Calculated properties

compound; functional; remark; result
Fd-3m Pd13Te3(110) on R-3m KPrS2(10-14); r2SCAN+rVV10 with HSE06 band edges; "this method failed a lab check: a barrier's change between two metals on one substrate; 4f levels left out"; "ΦBn 1.08 eV; ΦBp 2.00 eV"
Ni2In/H-terminated diamond(111) stack; r2SCAN with HSE06 band edges; this method failed its lab check; "ΦBn 4.73 eV; ΦBp 0.57 eV"
I41/amd YSi2(001) on F-43m ZnSe(100); r2SCAN+rVV10 with HSE06 band edges; this method failed a lab check: a barrier's change between two metals on one substrate; "ΦBn 1.06 eV; ΦBp 1.28 eV"
Si covered by a-Hf0.6P0.4O2.2; r2SCAN with hybrid band edges; "a learned potential made the glass; this method failed its lab check"; "conduction-band edge of the insulator above that of the semiconductor 2.097 eV; valence-band edge of the semiconductor above that of the insulator 4.358 eV"